Computed values

Within PET-MAD-S 1.6 (machine-learned potential), CaTi2N3 (Immm, No. 71) is found to have a lowest optical phonon at the zone centre (negative if imaginary) of 138.0 cm⁻¹.

InGa5AsSb5 (P3m1, No. 156) was studied in PBE0-1/3, where its theoretical widest gap near the Fermi level equals 0.991 eV and its theoretical gap between filled and empty levels equals 0.991 eV.

the ordered GaP0.5Sb0.5(010) surface (Cm, No. 8) (10.2 Å thick film) was studied in r2SCAN, where its surface energy equals 0.62 J/m².

Within HSE06, a neutral Zn-on-Cu antisite (site 3 of 3) in ZrCu9Zn2 (C2/m) (36-atom cell) is found to have a density of states within about 0.4 eV of the Fermi level of 0.376 states/eV per atom.

A substitutional zinc impurity at the niobium site (Zn_Nb) in Cu3Nb2O8 (P-1, No. 2) (site fraction 1/4) was studied in PBEsol (remark: not the ground state; doubtful: the moment doesn't fit the electron count, so bands are partly filled on this k-mesh), where its density of states within about 0.4 eV of the Fermi level equals 0.332 states/eV per atom, its spin polarisation near the Fermi level equals -3.21 %, its net spin moment of the cell equals 1.158 μB and its largest spin moment on one atom equals 0.502 μB.

The (110) surface of AuCu4 (I4/mmm) (7.7 Å film) was studied in PBEsol, where its surface energy equals 1.57 J/m². As measured, Cu0.8Au0.2 (alloy) has a mean surface energy of 1.16 J/m² (1123 K).

Within HSEsol, In2Al3As4Bi (I-4m2, No. 119) is found to have a theoretical band gap of 0.82 eV.

A sheet of Na2ZrCl6 (R-3) (3 layers) was studied in r2SCAN+D3(BJ)-ATM (remark: doubtful: the result may have an error that comes from the set-up or the analysis), where its mean electron effective mass equals 2.75 electron masses.

Within PBE0, a substitutional selenium impurity at the sulfur site (Se_S) (3-fold site) in AgAuS2 (P2_1/c, No. 14) (3.12% Se doping) is found to have a theoretical widest gap near the Fermi level of 1.874 eV and a theoretical gap between filled and empty levels of 1.874 eV.

Within HSE06, the HfGeN2O(010) surface (Cc, No. 9) (12.3 Å thick film) is found to have an ionization potential of 5.57 eV.

A neutral Ge vacancy (site 2 of 2) in Sr2AuGe3 (Fmmm) (24-atom cell) was studied in r2SCAN, where its density of states within about 0.4 eV of the Fermi level equals 0.300 states/eV per atom.

SrCaZnN2 (I4mm, No. 107) was studied in SevenNet-0 (machine-learned potential), where its shear modulus (Hill average) equals 30.65 GPa, its Young's modulus (Hill average) equals 79.08 GPa, its elastic constant C11 equals 100.5 GPa, its elastic constant C12 equals 31.88 GPa, its elastic constant C13 equals 37.39 GPa and its elastic constant C33 equals 167.9 GPa.

Within MS-B86bl, the Mo2CSi(11-20) surface (P-6m2, No. 187) (7.4 Å thick film) is found to have a theoretical band gap of 0.00 eV.

Within PET-OMat-S (machine-learned potential), Co4Pt5Cu (P4/mmm) is found to have a formation energy of -0.11 eV per atom.

AuAlS2 (P4_2/m, No. 84) was studied in HSE06, where its theoretical widest gap near the Fermi level equals 4.213 eV and its theoretical gap between filled and empty levels equals 4.213 eV.

Within rMS-RPBEl, Ta2OsRu (C2, No. 5) is found to have a density of states within about 0.4 eV of the Fermi level of 0.658 states/eV per atom.